Computed values

| Compound | Functional | Remark | Thermochemical threshold energy at 0 K [eV] |
|---|---|---|---|
| dissociative electron capture by gaseous SiCl₂(PH₃) to give SiCl(PH₃)⁻ and atomic chlorine | PBE0-D3(BJ)//ωB97X-D3(BJ) | not checked against measurements; a ground state's spin is unsure | 3.26 |
| dissociative electron capture by gaseous WHCl to give WCl⁻ and atomic hydrogen | CCSD(T)//ωB97X-D3(BJ) | not checked against measurements | 1.29 |
| the gas-phase dissociative electron attachment e⁻ + NbO(NH2)3 → Nb(NH2)3⁻ + O | B2GP-PLYP-D3(BJ)//ωB97X-D3(BJ) | not checked against measurements; a structure keeps a stray imaginary mode; a ground state's spin is unsure | 8.00 |
| gas-phase dissociative ionization e⁻ + TeH(iPr) → Te(iPr) + H⁺ + 2 e⁻ | CCSD(T)//ωB97X-D3(BJ) | not checked against measurements; a structure keeps a stray imaginary mode | 16.31 |